Simulation summary

We ran DD-PBE0 on interstitial hydrogen in amorphous indium zinc oxide (In:Zn = 1:2) (E_F − E_CBM = 0, Δμ = 0 with respect to ½H2) (remark: a learned potential made the glass; not checked against measurements; some of its traps are shallow in r2SCAN, and may ionise in a larger cell) and found that its standard deviation over sites of the formation energy (charge -1) is 0.44 eV and its standard deviation over sites of the formation energy (charge -1, counting only the hydride at -1) is 0.38 eV.

We ran HISS on N on O's site in amorphous In-Ga-Zn oxide (In:Ga:Zn = 2:2:1) (Fermi level at the conduction band minimum, against ½N2 and ½O2) (remark: a learned potential made the glass; not checked against measurements, and a related check on crystals missed; a single hole may be bound too weakly) and found that its standard deviation over sites of the formation energy (charge 0) is 0.22 eV.

When O-site N in amorphous In-Zn mixed oxide ([In]:[Zn] = 2:1) (E_F = E_C, with ½N2 and ½O2 as reference states) is calculated with HISS (remark: a learned potential made the glass; not checked against measurements, and a related check on crystals missed; a single hole may be bound too weakly), the standard deviation over sites of the formation energy (charge 0) is 0.24 eV.

When Cl interstitial in amorphous InGaZnO4 (cooling rate 3 K/ps) (E_F − E_CBM = 0, Δμ = 0 with respect to ½Cl2) is calculated with HISS (remark: a learned potential made the glass; not checked against measurements), the standard deviation over sites of the formation energy (charge -1) is 0.40 eV.

We ran DFT-HSE06 on Cl interstitial in 5:1:3 (In:Ga:Zn) amorphous In-Ga-Zn oxide (E_F − E_CBM = 0, Δμ = 0 with respect to ½Cl2) (remark: a learned potential made the glass; not checked against measurements) and found that its standard deviation over sites of the formation energy (charge -1) is 0.41 eV.

When interstitial O in amorphous In-Ga-Zn oxide (In:Ga:Zn = 2:1:1) (Fermi level at the conduction band minimum, against ½O2) is calculated with HISS (remark: a learned potential made the glass; not checked against measurements, and a related check on crystals missed), the standard deviation over sites of the formation energy (charge 0) is 0.21 eV and the standard deviation over sites of the formation energy (charge -2) is 0.37 eV.

We ran DD-PBE0 on an O vacancy in amorphous Ga2O3 (Fermi level at the conduction band minimum, against ½O2) (remark: a learned potential made the glass; not checked against measurements) and found that its standard deviation over sites of the formation energy (charge +2) is 0.74 eV and its standard deviation over sites of the formation energy (charge 0) is 0.37 eV.

We ran HISS on O-site F in amorphous Ga-Zn mixed oxide ([Ga]:[Zn] = 1:5) (E_F = E_C, with ½F2 and ½O2 as reference states) (remark: a learned potential made the glass; not checked against measurements; some of its traps are shallow in r2SCAN, and may ionise in a larger cell) and found that its standard deviation over sites of the formation energy (charge -1) is 0.44 eV.

When H interstitial in 2:1:3 (In:Ga:Zn) amorphous In-Ga-Zn oxide (E_F − E_CBM = 0, Δμ = 0 with respect to ½H2) is calculated with HISS (remark: a learned potential made the glass; not checked against measurements), the standard deviation over sites of the formation energy (charge +1) is 0.26 eV and the standard deviation over sites of the formation energy (charge -1, counting only the hydride at -1) is 0.32 eV.

We ran DD-PBE0 on V_O defect in amorphous Ga-Zn oxide, Ga/Zn = 5/1 (E_F − E_CBM = 0, Δμ = 0 with respect to ½O2) (remark: a learned potential made the glass; not checked against measurements) and found that its standard deviation over sites of the formation energy (charge +2) is 0.54 eV and its standard deviation over sites of the formation energy (charge 0) is 0.38 eV.

When an O vacancy occupied by a single H atom in amorphous In-Ga-Zn-O (In:Ga:Zn = 1:3:6) (E_F = E_C, with ½O2 and ½H2 as reference states) is calculated with DFT-HSE06 (remark: a learned potential made the glass; not checked against measurements), the standard deviation over sites of the formation energy (charge +1) is 0.35 eV.

When F on O's site in amorphous In-Ga oxide (In:Ga = 1:1) (Fermi level at the conduction band minimum, against ½F2 and ½O2) is calculated with DFT-HSE06 (remark: a learned potential made the glass; not checked against measurements; some sites trap no further electrons), the standard deviation over sites of the formation energy (charge +1) is 0.26 eV.

When interstitial chlorine in amorphous indium gallium oxide (In:Ga = 2:1) (E_F − E_CBM = 0, Δμ = 0 with respect to ½Cl2) is calculated with HISS (remark: a learned potential made the glass; not checked against measurements), the standard deviation over sites of the formation energy (charge -1) is 0.40 eV.

When a V_O+2H complex in a-InGaZnO (In:Ga:Zn = 1:3:2) (E_F = E_C, with ½O2 and ½H2 as reference states) is calculated with HISS (remark: a learned potential made the glass; not checked against measurements), the standard deviation over sites of the formation energy (charge +2) is 0.55 eV and the standard deviation over sites of the formation energy (charge 0) is 0.30 eV.

We ran HISS on N on O's site in amorphous In-Ga-Zn oxide (In:Ga:Zn = 1:1:2) (Fermi level at the conduction band minimum, against ½N2 and ½O2) (remark: a learned potential made the glass; not checked against measurements, and a related check on crystals missed; a single hole may be bound too weakly) and found that its standard deviation over sites of the formation energy (charge 0) is 0.22 eV.

When Cl interstitial in 1:1:4 (In:Ga:Zn) amorphous In-Ga-Zn oxide (E_F − E_CBM = 0, Δμ = 0 with respect to ½Cl2) is calculated with DD-PBE0 (remark: a learned potential made the glass; not checked against measurements), the standard deviation over sites of the formation energy (charge -1) is 0.28 eV.